| Crystal | Space group | System | Theory | Result |
|---|---|---|---|---|
| SnZrO4 | P2/c | - | r²SCAN | volume 12.2 A^3/atom |
| Ni4Sr3As4 | C2/m | - | r²SCAN | volume 19.4 A^3/atom |
| GaNaTe2 | I4/mcm | - | a fit to the RPA's screening (on r²SCAN's bands) | range-separation parameter 1.13 Å⁻¹ |
| TaCr2 | P63/mmc | (20-23) surface, no spin | r²SCAN | surface energy per unit area 3.60 J m-2 |
| Ti4ScS8 | R-3m | - | r²SCAN | formation energy from the elements -1.71 eV/atom |
| silver orthosilicate | P42/n | - | perturbation theory (r²SCAN) | optical dielectric constant (AMSET input) 5.3 |
| elemental silver | - | - | phonons alone in r²SCAN, at 300 K | electron mean free path λ (300 K) 49.2 nm; r2SCAN electron-phonon resistivity at 300 K, SOC-corrected where applicable 1.78 μΩ cm |
| Ga5Ag5Sr2 | Pmmm | - | r²SCAN | formation energy from the elements -0.28 eV/atom |
| TaLi5O5 | C2/m | (010)-oriented surface | r²SCAN+rVV10 | surface energy per unit area 0.86 J m-2 |
| Ge2SiP3 | C2/m | - | r²SCAN+D4 | magnetization M 0.00 μB/atom |
| Bi2CaO6 | P-31m | - | r²SCAN+rVV10 | magnetization M 0.00 μB/atom |
| SnPb4S5 | I4/mmm | - | HSE06 | volume 26.1 A^3/atom |
| Nb4TlO5F | P4/mmm | - | G0W0 from r²SCAN | quasiparticle band narrowing at the Fermi energy (G₀W₀ on top of r²SCAN) -2 %; width of the occupied bands in r²SCAN-based single-shot GW 8.90 eV; quasiparticle renormalization factor Z at EF from G₀W₀ on top of r²SCAN 0.64 |
| Al2SiTe | I-42d | - | derived from AMSET without the carriers' screening of phonons (r²SCAN's bands fitted to HSE06's, with spin-orbit coupling), and from the phonons' Boltzmann equation (r²SCAN) | maximum p-type thermoelectric figure of merit at 600 K (κL scaled from 300 K) 0.206 |
| SrBi2 | Cmcm | - | r²SCAN+rVV10 | volume 33.3 A^3/atom |
| antiperovskite TlEr3C | - | - | r²SCAN | G-modulus 77 GPa; E 179 GPa |